{"formula": "monoclinic erbium silver tungsten oxide ErAgW2O8", "sg": "C2/m", "xc": "DFT-HSE06", "calculated gap between filled and empty levels [eV]": 4.415, "largest spin moment on one atom [μB]": 2.960}
{"formula": "monoclinic Ge3Sb2Se2Te4", "sg": "Cm", "case": "neutral Se-on-Sb antisite defect (Se_Sb) (site 2 of 2), 33 atoms per supercell", "xc": "DFT (LDA)", "calculated gap between filled and empty levels [eV]": 0.000}
{"formula": "InGeTe3", "sg": "P-31m", "case": "Bi substituting for Te, 16.7% Bi", "xc": "HSE06+D3(BJ)", "calculated gap between filled and empty levels [eV]": 0.000}
{"formula": "rutile titanium(IV) oxide", "sg": "P42/mnm", "case": "substitutional Ir impurity at the Ti site (Ir_Ti), substituted fraction x = 1/8", "xc": "DFT-HSE06", "calculated gap between filled and empty levels [eV]": 1.277, "net spin moment of the cell [μB]": 1, "largest spin moment on one atom [μB]": 0.558}
{"formula": "HfS3", "sg": "P21/m", "case": "Cr substituting for S (site 2 of 3), 1 in 24", "xc": "r2SCAN+rVV10", "remark": "doubtful: the moment doesn't fit the electron count, so bands are partly filled on this k-mesh", "calculated gap between filled and empty levels [eV]": 0.000}
{"formula": "Sn7Si9", "sg": "Pmm2", "case": "In substituting for Sn (site 6 of 7), 1 in 14", "xc": "DFT-r2SCAN", "calculated gap between filled and empty levels [eV]": 0.000}
{"formula": "triclinic ruthenium aluminum antimonide Ru4Al7Sb", "sg": "P-1", "case": "two dopants in close proximity", "xc": "DFT-HSE06", "calculated gap between filled and empty levels [eV]": 0.000}
{"formula": "rhombohedral manganese vanadium zirconium oxide MnV2ZrO6", "sg": "R3", "xc": "DFT-HSE06", "calculated gap between filled and empty levels [eV]": 2.184, "largest spin moment on one atom [μB]": 4.348}
{"formula": "stannite copper cadmium germanium selenide", "sg": "I-42m", "xc": "DFT-HSE06", "calculated gap between filled and empty levels [eV]": 0.922}
{"formula": "hexagonal perovskite Ta4Ba5O15", "case": "substitutional P impurity at the O site (P_O) (site 1 of 3), substituted fraction x = 1/15", "xc": "TASK", "calculated gap between filled and empty levels [eV]": 0.000}
{"formula": "tetragonal gallium aluminum arsenide GaAl3As4", "sg": "I-42m", "case": "neutral Al vacancy (V_Al) (site 2 of 2), 32 atoms per supercell", "xc": "DFT-HSE06", "calculated gap between filled and empty levels [eV]": 0.000}
{"formula": "orthorhombic Bi6Sb6O6AsS11", "sg": "Cmm2", "xc": "PBEsol+D3", "calculated gap between filled and empty levels [eV]": 0.000}
{"formula": "tetragonal WNaKO2F4", "sg": "P4/nmm", "case": "neutral W-on-Na antisite defect (W_Na), 36 atoms per supercell", "xc": "DFT-HSE06", "calculated gap between filled and empty levels [eV]": 0.880, "net spin moment of the cell [μB]": 1, "largest spin moment on one atom [μB]": 0.867}
{"formula": "monoclinic Hg7Se2Te5", "sg": "Cm", "case": "neutral Hg vacancy (V_Hg) (site 7 of 7), 42 atoms per supercell", "xc": "DFT-HSE06", "calculated gap between filled and empty levels [eV]": 0.000}
{"formula": "orthorhombic GeSi15", "sg": "Pmm2", "case": "neutral interstitial Si (Si_i), 32 atoms per supercell", "xc": "GFN1-xTB (tight binding)", "calculated gap between filled and empty levels [eV]": 0.000}
{"formula": "beta-InSe", "sg": "P63/mmc", "case": "Re substituting for Se, 25% Re", "xc": "DFT-HSE06", "calculated gap between filled and empty levels [eV]": 0.000}
{"formula": "alpha-diantimony tritelluride", "case": "substitutional Re impurity at the Sb site (Re_Sb), substituted fraction x = 1/14", "xc": "r2SCAN+rVV10", "calculated gap between filled and empty levels [eV]": 0.000}
{"formula": "orthorhombic rubidium copper titanium telluride Rb2Cu2TiTe4", "sg": "C222", "case": "substitutional Mn impurity at the Cu site (Mn_Cu) (site 2 of 2), substituted fraction x = 1/8", "xc": "DFT-HSE06", "calculated gap between filled and empty levels [eV]": 0.380, "net spin moment of the cell [μB]": 4, "largest spin moment on one atom [μB]": 4.278}
{"formula": "orthorhombic Hg8STe7", "sg": "Fmm2", "xc": "DFT-HSE06", "calculated gap between filled and empty levels [eV]": 0.114}
{"formula": "rhombohedral Al7P5As2", "sg": "R3m", "case": "neutral As vacancy (V_As) (site 2 of 2), 56 atoms per supercell", "xc": "DFT-HSE06", "calculated gap between filled and empty levels [eV]": 0.000}
{"formula": "monoclinic In3P2Sb", "sg": "Cm", "xc": "DFT-HSE06", "calculated gap between filled and empty levels [eV]": 0.141}
{"formula": "stannite HgCu2SiTe4", "sg": "I-42m", "case": "substitutional Ir impurity at the Hg site (Ir_Hg), substituted fraction x = 1/5", "xc": "DFT-PBEsol", "calculated gap between filled and empty levels [eV]": 0.000}
{"formula": "trigonal palladium thallium selenide Pd2TlSe3", "sg": "P-3m1", "xc": "vdW-DF-C09", "remark": "doubtful", "calculated gap between filled and empty levels [eV]": 0.147}
{"formula": "Rb2Co2NiS4", "sg": "Fmmm", "case": "neutral Ni vacancy, 36-atom cell", "xc": "r2SCAN+rVV10", "calculated gap between filled and empty levels [eV]": 0.000}